DFT results

Within HSE06, an atomically thin sheet of InSnSe3 is found to have an IP of 6.18 eV.